HSE06 on r2SCAN geometries run on amorphous In-Ga-Zn oxide (In:Ga:Zn = 1:4:1), Ga atom (neighbours O at 1.84, 1.86, 1.87 and 1.89 Å; nearest metal Ga at 2.84 Å; 6.2 Å from the defect) at an O vacancy holding one H (charge 0; as H on metal; the missing O was bonded to 1 In, 1 Ga and 1 Zn; nearest metals Zn at 2.3 Å, Ga at 2.4 Å, In at 2.6 Å, Ga at 2.9 Å and Zn at 3.1 Å) (remark: a learned potential made the glass; this form is never the stable one in HSE06) finished: net s spin on the atom (in its PAW sphere) = 0.003 electrons, net p spin on the atom (in its PAW sphere) = 0.002 electrons, net d spin on the atom (in its PAW sphere) = 0.001 electrons
LAK on r2SCAN geometries run on amorphous ternary oxide containing indium and gallium in a mole ratio of 1 to 5, O atom (neighbours Ga at 1.87 Å (which has 5 O), Ga at 1.89 Å (4 O), In at 2.26 Å (6 O); 4.05 Å from the defect) at an O vacancy holding one H (charge 0; as H on metal; the missing O was bonded to 1 In and 2 Ga; nearest metals Ga at 1.9 Å, In at 2.2 Å, Ga at 2.3 Å, Ga at 3.1 Å and Ga at 3.5 Å) (remark: a learned potential made the glass; this form is never the stable one in HSE06) finished: net s spin on the atom (in its PAW sphere) = 0.006 electrons, net p spin on the atom (in its PAW sphere) = 0.054 electrons
DFT (r2SCAN) run on amorphous ternary oxide containing indium and gallium in a mole ratio of 1 to 2, O atom (neighbours Ga at 1.88 Å (which has 3 O), Ga at 1.96 Å (5 O), Ga at 2.13 Å (6 O), In at 2.30 Å (6 O); 3.51 Å from the defect) at an O vacancy holding one H (charge 0; as H on metal; the missing O was bonded to 1 In and 2 Ga; nearest metals Ga at 1.8 Å, Ga at 1.9 Å, In at 2.5 Å, In at 3.3 Å and Ga at 3.4 Å) (remark: a learned potential made the glass; this form is never the stable one in HSE06) finished: net s spin on the atom (in its PAW sphere) = 0.006 electrons, net p spin on the atom (in its PAW sphere) = 0.047 electrons
DFT (r2SCAN) run on amorphous In-Ga-Zn oxide (In:Ga:Zn = 2:1:1), In atom (neighbours O at 2.15, 2.15, 2.16, 2.27 and 2.32 Å; nearest metal Ga at 3.07 Å; 2.19 Å from the defect) with the most spin in its sphere at an O vacancy with one H 2.0 Å away (charge 0; as H on metal; the missing O was bonded to 2 In and 2 Zn; the metals nearest to the vacant site are In at 2.1 Å, In at 2.2 Å, Zn at 2.2 Å, Zn at 2.4 Å and Zn at 3.4 Å) (remark: a learned potential made the glass; it may ionize in a larger cell; this form is never the stable one in HSE06) finished: net s spin on the atom (in its PAW sphere) = 0.071 electrons, net p spin on the atom (in its PAW sphere) = 0.035 electrons, net d spin on the atom (in its PAW sphere) = 0.008 electrons
DFT (r2SCAN) run on amorphous In-Ga-Zn-O (In:Ga:Zn = 1:1:2), In atom (neighbours O at 2.08, 2.12, 2.16 and 2.19 Å; nearest metal Zn at 3.30 Å; 2.06 Å from the defect) at an O vacancy with one H 4.3 Å away (charge 0; as H on metal; the missing O was bonded to 2 In and 2 Zn; the metals nearest to the vacant site are Zn at 1.9 Å, In at 2.1 Å, Zn at 2.2 Å, Zn at 2.6 Å and Zn at 3.2 Å) (remark: a learned potential made the glass; it may ionize in a larger cell; this form is never the stable one in HSE06) finished: net s spin on the atom (in its PAW sphere) = 0.042 electrons, net p spin on the atom (in its PAW sphere) = 0.021 electrons, net d spin on the atom (in its PAW sphere) = 0.006 electrons
HSE06 on r2SCAN geometries run on amorphous In-Ga-Zn oxide (In:Ga:Zn = 1:3:6), In atom (neighbours O at 2.05, 2.07, 2.16 and 2.18 Å; nearest metal Zn at 3.04 Å; 3.99 Å from the defect) at an O vacancy holding one H (charge 0; as H on metal; the missing O was bonded to 2 Ga and 2 Zn; nearest metals Ga at 1.8 Å, Ga at 2.1 Å, Zn at 2.5 Å, Zn at 2.9 Å and Zn at 2.9 Å) (remark: a learned potential made the glass; this form is never the stable one in HSE06) finished: net s spin on the atom (in its PAW sphere) = 0.018 electrons, net p spin on the atom (in its PAW sphere) = 0.021 electrons, net d spin on the atom (in its PAW sphere) = 0.012 electrons
DFT (r2SCAN) run on amorphous InGaZnO4 of low density (5.53 g/cm³), O atom (neighbours Zn at 1.89 Å (which has 4 O), In at 2.08 Å (6 O), In at 2.10 Å (5 O); 2.71 Å from the defect) at an O vacancy with one H 2.1 Å away (charge 0; as H on metal; the missing O was bonded to 2 In and 1 Zn; the metals nearest to the vacant site are In at 2.1 Å, In at 2.1 Å, Zn at 2.4 Å, Zn at 3.6 Å and Zn at 3.6 Å) (remark: a learned potential made the glass; the structure isn't a minimum in HSE06; it may ionize in a larger cell; this form is never the stable one in HSE06) finished: net s spin on the atom (in its PAW sphere) = 0.004 electrons, net p spin on the atom (in its PAW sphere) = 0.035 electrons
HSE06 on r2SCAN geometries run on amorphous In-Ga-Zn oxide (In:Ga:Zn = 10:1:1), In atom (neighbours O at 2.10, 2.17, 2.24 and 2.35 Å; nearest metal In at 3.16 Å; 2.08 Å from the defect) with the most spin in its sphere at an O vacancy holding one H (charge 0; as H on metal; the missing O was bonded to 2 In and 1 Ga; nearest metals In at 2.1 Å, Ga at 2.2 Å, In at 2.4 Å, Zn at 3.8 Å and In at 3.9 Å) (remark: a learned potential made the glass; it may ionize in a larger cell; this form is never the stable one in HSE06) finished: net s spin on the atom (in its PAW sphere) = 0.185 electrons, net p spin on the atom (in its PAW sphere) = 0.076 electrons, net d spin on the atom (in its PAW sphere) = 0.003 electrons
DFT (r2SCAN) run on amorphous ternary oxide containing gallium and zinc in a mole ratio of 1 to 1, Zn atom (neighbours O at 1.94, 1.98, 2.13 and 2.14 Å; nearest metal Zn at 2.65 Å; 5.09 Å from the defect) at an O vacancy holding one H (charge 0; as H on metal; the missing O was bonded to 2 Ga and 1 Zn; nearest metals Ga at 1.9 Å, Ga at 2.0 Å, Zn at 3.4 Å, Ga at 3.7 Å and Ga at 3.7 Å) (remark: a learned potential made the glass; this form is never the stable one in HSE06) finished: net s spin on the atom (in its PAW sphere) = 0.024 electrons, net p spin on the atom (in its PAW sphere) = 0.026 electrons, net d spin on the atom (in its PAW sphere) = 0.017 electrons
LAK on r2SCAN geometries run on amorphous In-Ga-Zn-O (In:Ga:Zn = 3:1:1), O atom (neighbours Ga at 1.90 Å (which has 5 O), Ga at 1.90 Å (4 O), In at 2.09 Å (4 O); 4.33 Å from the defect) at an O vacancy holding one H (charge 0; as H on metal; the missing O was bonded to 1 In and 3 Zn; nearest metals Zn at 2.0 Å, Zn at 2.0 Å, In at 2.2 Å, Zn at 2.8 Å and In at 3.0 Å) (remark: a learned potential made the glass; it may ionize in a larger cell; this form is never the stable one in HSE06) finished: net s spin on the atom (in its PAW sphere) = 0.008 electrons, net p spin on the atom (in its PAW sphere) = 0.041 electrons
HSE06 on r2SCAN geometries run on amorphous In-Ga-Zn-O (In:Ga:Zn = 1:3:2), O atom (neighbours Ga at 1.88 Å (which has 4 O), Ga at 1.90 Å (3 O), Ga at 1.91 Å (4 O); 1.79 Å from the defect) at an O vacancy (charge +1; the missing O was bonded to 3 Ga; nearest metals Ga at 2.1 Å, Ga at 2.5 Å, Ga at 2.6 Å, Zn at 2.7 Å and Ga at 3.5 Å) (remark: a learned potential made the glass; this form is never the stable one in HSE06) finished: net s spin on the atom (in its PAW sphere) = 0.009 electrons, net p spin on the atom (in its PAW sphere) = 0.056 electrons
LAK on r2SCAN geometries run on amorphous In-Ga-Zn oxide (In:Ga:Zn = 2:3:1), In atom (neighbours O at 2.08, 2.14, 2.16, 2.21, 2.41 and 2.43 Å; nearest metal Ga at 3.08 Å; 5.07 Å from the defect) at an O vacancy with one H 3.4 Å away (charge 0; as H on metal; the missing O was bonded to 2 In and 2 Ga; the metals nearest to the vacant site are In at 2.2 Å, In at 2.3 Å, Zn at 2.4 Å, In at 2.7 Å and Ga at 3.2 Å) (remark: a learned potential made the glass; this form is never the stable one in HSE06) finished: net s spin on the atom (in its PAW sphere) = 0.003 electrons, net p spin on the atom (in its PAW sphere) = 0.001 electrons, net d spin on the atom (in its PAW sphere) = 0.000 electrons
DFT (r2SCAN) run on amorphous ternary oxide containing gallium and zinc in a mole ratio of 1 to 5, H atom (neighbours Zn at 1.65 Å (which has 2 O), Zn at 1.79 Å (3 O); nearest O at 2.67 and 2.68 Å) at an O vacancy holding one H (charge 0; as H on metal; the missing O was bonded to 1 Ga and 3 Zn; nearest metals Zn at 1.6 Å, Ga at 1.9 Å, Zn at 2.3 Å, Zn at 2.3 Å and Ga at 3.2 Å) (remark: a learned potential made the glass; it may ionize in a larger cell; this form is never the stable one in HSE06) finished: net s spin on the atom (in its PAW sphere) = 0.052 electrons
LAK on r2SCAN geometries run on Ga2O3 in the amorphous phase, Ga atom (neighbours O at 1.82, 1.84, 1.86 and 1.86 Å; nearest metal Ga at 2.97 Å; 4.01 Å from the defect) at an O vacancy holding one H (charge 0; as H on metal; the missing O was bonded to 3 Ga; nearest metals Ga at 1.9 Å, Ga at 2.1 Å, Ga at 2.1 Å, Ga at 3.1 Å and Ga at 3.6 Å) (remark: a learned potential made the glass; this form is never the stable one in HSE06) finished: net s spin on the atom (in its PAW sphere) = 0.008 electrons, net p spin on the atom (in its PAW sphere) = 0.007 electrons, net d spin on the atom (in its PAW sphere) = 0.001 electrons
DFT (r2SCAN) run on amorphous In-Ga-Zn oxide (In:Ga:Zn = 2:1:2), Ga atom (neighbours O at 1.83, 1.86 and 1.96 Å; nearest metal Ga at 2.72 Å; 2.26 Å from the defect) with the most spin in its sphere at an O vacancy holding one H (charge 0; as H on metal; the missing O was bonded to 2 Ga and 1 Zn; nearest metals Ga at 1.7 Å, Zn at 1.9 Å, Ga at 2.3 Å, Zn at 3.0 Å and In at 3.4 Å) (remark: a learned potential made the glass; it may ionize in a larger cell; this form is never the stable one in HSE06) finished: net s spin on the atom (in its PAW sphere) = 0.148 electrons, net p spin on the atom (in its PAW sphere) = 0.115 electrons, net d spin on the atom (in its PAW sphere) = -0.001 electrons
LAK on r2SCAN geometries run on amorphous ternary oxide containing gallium and zinc in a mole ratio of 2 to 1, Ga atom (neighbours O at 1.82, 1.86, 1.90 and 1.94 Å; nearest metal Ga at 3.13 Å; 3.87 Å from the defect) at an O vacancy holding one H (charge 0; as H on metal; the missing O was bonded to 2 Ga and 2 Zn; nearest metals Ga at 1.8 Å, Ga at 2.0 Å, Zn at 2.1 Å, Zn at 2.7 Å and Zn at 2.8 Å) (remark: a learned potential made the glass; this form is never the stable one in HSE06) finished: net s spin on the atom (in its PAW sphere) = 0.010 electrons, net p spin on the atom (in its PAW sphere) = 0.006 electrons, net d spin on the atom (in its PAW sphere) = 0.000 electrons
DFT (r2SCAN) run on amorphous In-Ga-Zn-O (In:Ga:Zn = 5:1:6), O atom (neighbours Zn at 1.88 Å (which has 3 O), Zn at 2.01 Å (4 O), Zn at 2.02 Å (4 O), Zn at 2.10 Å (4 O); 2.3 Å from the defect) at an O vacancy with one H 4.0 Å away (charge 0; as H on metal; the missing O was bonded to 4 Zn; the metals nearest to the vacant site are Zn at 1.7 Å, Zn at 1.9 Å, Zn at 2.0 Å, In at 2.5 Å and Zn at 3.2 Å) (remark: a learned potential made the glass; it may ionize in a larger cell; this form is never the stable one in HSE06) finished: net s spin on the atom (in its PAW sphere) = 0.003 electrons, net p spin on the atom (in its PAW sphere) = 0.060 electrons
LAK on r2SCAN geometries run on amorphous ternary oxide containing indium and zinc in a mole ratio of 1 to 5, O atom (neighbours Zn at 1.87 Å (which has 5 O), Zn at 1.94 Å (4 O), In at 2.19 Å (5 O), In at 2.32 Å (4 O); 4.29 Å from the defect) at an O vacancy holding one H (charge 0; as H on metal; the missing O was bonded to 2 In and 1 Zn; nearest metals Zn at 2.0 Å, In at 2.1 Å, In at 2.6 Å, Zn at 2.8 Å and Zn at 3.0 Å) (remark: a learned potential made the glass; it may ionize in a larger cell; this form is never the stable one in HSE06) finished: net s spin on the atom (in its PAW sphere) = 0.005 electrons, net p spin on the atom (in its PAW sphere) = 0.046 electrons